Task: estimate the HSE06 result for Hf3Sc3Au8 [Amm2].
Answer: density of electronic states g(E) within roughly 0.4 eV on either side of the Fermi level 0.543 states/eV per atom and mixing energy relative to Sc3Au4 and Hf3Au4 in the I4/mmm structure 27.00 meV/atom

Q: What does r2SCAN+SOC give for YLuSi2 [Pm, no. 6]?
A: The density of electronic states g(E) within roughly 0.4 eV on either side of the Fermi level is 0.460 states/eV per atom and the mixing energy relative to YSi and LuSi in the Cmcm structure is 11.27 meV/atom.

Q: What does HISS give for beta-W?
A: The density of electronic states g(E) within roughly 0.4 eV on either side of the Fermi level is 0.240 states/eV per atom.

Task: estimate the PBEsol result for a neutral Al_i center in CoAl2 [P4/mmm, no. 123] (24-atom cell).
Answer: density of electronic states g(E) within roughly 0.4 eV on either side of the Fermi level 0.509 states/eV per atom

Task: estimate the r²SCAN result for a Cu_Ni center (site 2 of 2) in TiWNi2Si2 [P21/m, no. 11] (1 in 8).
Answer: density of electronic states g(E) within roughly 0.4 eV on either side of the Fermi level 0.558 states/eV per atom

Q: What does HSE06 give for Ta2WSi2 [P4/mbm]?
A: The density of electronic states g(E) within roughly 0.4 eV on either side of the Fermi level is 0.425 states/eV per atom.

Task: estimate the HSE06 result for Pd2In3 [P-3m1].
Answer: density of electronic states g(E) within roughly 0.4 eV on either side of the Fermi level 0.236 states/eV per atom

Q: What does SG4 give for La2Ir4CuGa3 [P-4m2, no. 115]?
A: The density of electronic states g(E) within roughly 0.4 eV on either side of the Fermi level is 0.477 states/eV per atom.

Q: What does LDA give for Nb substituting for Hf (10-fold site) in Hf3In4 [P4/mbm] (1 in 12)?
A: The density of electronic states g(E) within roughly 0.4 eV on either side of the Fermi level is 0.748 states/eV per atom.

Q: What does HSE06 give for Pd substituting for Co in LaCoAl [Pbcm] (1 in 8) (remark: doubtful: it relaxed to a cell whose proportions differ from the given one's by over 8%)?
A: The density of electronic states g(E) within roughly 0.4 eV on either side of the Fermi level is 0.395 states/eV per atom.

Task: estimate the BLYP result for Pb substituting for In in Ni2AuIn2 [P4/mbm] (1 in 12).
Answer: density of electronic states g(E) within roughly 0.4 eV on either side of the Fermi level 0.479 states/eV per atom

Q: What does GAM give for Cu3Co2Pt4 [C2/m, no. 12]?
A: The density of electronic states g(E) within roughly 0.4 eV on either side of the Fermi level is 0.985 states/eV per atom, the spin polarization near the Fermi level is -67.00 % and the max. atomic spin moment m_s is 2.093 μB.

Q: What does r²SCAN give for a Ba_Sr center in Sr2Pd4GeAs3 [C222, no. 21] (1 in 6)?
A: The density of electronic states g(E) within roughly 0.4 eV on either side of the Fermi level is 0.495 states/eV per atom.

Task: estimate the HSEsol result for alpha-Ti [P63/mmc, no. 194].
Answer: density of electronic states g(E) within roughly 0.4 eV on either side of the Fermi level 0.673 states/eV per atom

Task: estimate the r2SCAN+SOC result for a P_Te center (site 1 of 2) in Y8BTe4Se3 [R-3m, no. 166] (1 in 8).
Answer: density of electronic states g(E) within roughly 0.4 eV on either side of the Fermi level 0.324 states/eV per atom

Task: estimate the r2SCAN-L result for cubic perovskite BaMoO3 [Pm-3m].
Answer: density of electronic states g(E) within roughly 0.4 eV on either side of the Fermi level 0.409 states/eV per atom

Task: estimate the LDA result for a neutral H_i center in La8As3PSe4 [R-3m, no. 166] (32-atom cell).
Answer: density of electronic states g(E) within roughly 0.4 eV on either side of the Fermi level 0.413 states/eV per atom

Q: What does PBEsol give for Ta2RuCo5 [Cmmm, no. 65]?
A: The density of electronic states g(E) within roughly 0.4 eV on either side of the Fermi level is 1.093 states/eV per atom, the Voigt–Reuss–Hill shear modulus is 140.5 GPa, the Hill Young's modulus E_H is 360.6 GPa, the polycrystalline Poisson's ratio ν (Hill average) is 0.284, the polycrystalline longitudinal elastic wave velocity v_l is 5.973 km s⁻¹ and the polycrystalline transverse sound velocity is 3.283 km s⁻¹.

Task: estimate the PBEsol result for an O_N center in Ca3MgN [Pm-3m, no. 221] (1 in 7).
Answer: density of electronic states g(E) within roughly 0.4 eV on either side of the Fermi level 0.668 states/eV per atom

Q: What does HSE06 give for TaSi2 [P3112]?
A: The density of electronic states g(E) within roughly 0.4 eV on either side of the Fermi level is 0.246 states/eV per atom.

Task: estimate the r²SCAN result for an Os_Ru center in RuSn2 [I4/mcm, no. 140] (1 in 8).
Answer: density of electronic states g(E) within roughly 0.4 eV on either side of the Fermi level 0.615 states/eV per atom

Q: What does HSE06 give for Ti3Rh6Sn2Ge [Immm]?
A: The density of electronic states g(E) within roughly 0.4 eV on either side of the Fermi level is 0.264 states/eV per atom and the mixing energy relative to TiRh2Sn and TiRh2Ge in the I4/mmm structure is 5.486 meV/atom.

Task: estimate the OFR2 result for an Au_Zn center in Zn2SbNi3O8 [R-3m, no. 166] (1 in 4) (remark: not the ground state).
Answer: density of electronic states g(E) within roughly 0.4 eV on either side of the Fermi level 0.288 states/eV per atom, spin polarization near the Fermi level 88.83 %, total magnetic moment per cell 9 μB and max. atomic spin moment m_s 1.311 μB

Q: What does HSE06 give for a neutral O vacancy (site 2 of 2) in RuAgO4 [C2/c] (24-atom cell)?
A: The density of electronic states g(E) within roughly 0.4 eV on either side of the Fermi level is 0.229 states/eV per atom.